Calculated properties

- aqueous-phase Si–N bond breaking by H₃PO₄ in silicon nitride modeled by the Si(NH₂)₃-N(SiH₃)₂ cluster, 3 additional explicit H₂O, etchant at 1 mol L⁻¹, associative reaction path: LC-ωPBE-D3(BJ)/SMD//B3LYP-D4 (remark: this method missed its lab check; the change with temperature is unreliable; probably overstates the barrier, as another protonated group would leave first; ωB97M-V's Si-N barriers are far below those from measured etch rates) log₁₀(k_TST/s⁻¹) per bond (80 °C, [etchant] = 1 M) 2.9, log₁₀(k_TST/s⁻¹) per bond (160 °C, [etchant] = 1 M) 4.6
- rupture of the Si–Cl bond in SiCl(OH)₂-Cl by hydrolysis in aqueous medium with HF as promoter, 3 additional explicit H₂O, etchant at 1 mol L⁻¹, associative reaction path: r2SCAN-D4/SMD//B3LYP-D4 (remark: this method missed its lab check; the change with temperature is unreliable) log₁₀(k_TST/s⁻¹) per bond (80 °C, [etchant] = 1 M) 4.4
- Si-N bond breaking by H2O (H₃PO₄-assisted, aqueous, Si3N4 cluster model Si(NH₂)(OH)₂-NHSiH₃), 3 additional explicit H₂O, etchant at 1 mol L⁻¹, associative reaction path: LC-ωPBE-D3(BJ)/SMD//B3LYP-D4 (remark: this method missed its lab check; the change with temperature is unreliable; probably overstates the barrier, as another protonated group would leave first; ωB97M-V's Si-N barriers are far below those from measured etch rates) log₁₀(k_TST/s⁻¹) per bond (80 °C, [etchant] = 1 M) 5.1, log₁₀(k_TST/s⁻¹) per bond (160 °C, [etchant] = 1 M) 6.7
- HF-induced Ge-H cleavage in GeH(GeH₃)(OH)-H (Ge cluster model, aqueous), explicit solvation by 3 extra waters, 1 molar etchant, direct channel, not via an adduct: LC-ωPBE-D3(BJ)/SMD//B3LYP-D4 (remark: this method missed its lab check; the change with temperature is unreliable; ωB97M-V's barriers for Ge and SiGe are far above those from measured etch rates) log₁₀(k_TST/s⁻¹) per bond (80 °C, [etchant] = 1 M) -7.4
- aqueous-phase rupture of the Si–O linkage in Si(OH)₃-OGe(OH)₃, a cluster mimicking the oxide on SiGe, by the OH⁻ anion, 3 additional explicit H₂O, etchant at 1 mol L⁻¹, associative reaction path: PBE0-D3(BJ)/SMD//B3LYP-D4 (remark: this method missed its lab check; the change with temperature is unreliable) log₁₀(k_TST/s⁻¹) per bond (80 °C, [etchant] = 1 M) 4.8
- Si–Sn bond cleavage in SiH₂(OH)-SnH₃ (a cluster model of SiGeSn) by HF in aqueous solution, 3 additional explicit H₂O, etchant at 1 mol L⁻¹, associative reaction path: r2SCAN-D4/SMD//B3LYP-D4 (remark: this method missed its lab check; the change with temperature is unreliable) log₁₀(k_TST/s⁻¹) per bond (80 °C, [etchant] = 1 M) 4.0
- aqueous cleavage of the Ge-N bond of Ge(OH)3-NHGeH3 (a cluster model of germanium oxynitride) by acid hydrolysis with H3O⁺, 3 additional explicit H₂O, etchant at 1 mol L⁻¹, associative reaction path: ωB97M-V/C-PCM//B3LYP-D4 (remark: this method missed its lab check; the change with temperature is unreliable) log₁₀(k_TST/s⁻¹) per bond (80 °C, [etchant] = 1 M) 4.7, log₁₀(k_TST/s⁻¹) per bond (160 °C, [etchant] = 1 M) 4.1
- the aqueous cleavage of the Si-H bond of SiH3-H by water, 3 further explicit waters, in pure water, direct path with no adduct: r2SCAN-D4/SMD//B3LYP-D4 (remark: this method missed its lab check; the change with temperature is unreliable) decadic logarithm of the Eyring–Polanyi rate per bond in s⁻¹ at 80 °C in neat water -4.7, decadic logarithm of the Eyring–Polanyi rate per bond in s⁻¹ at 160 °C in neat water -2.8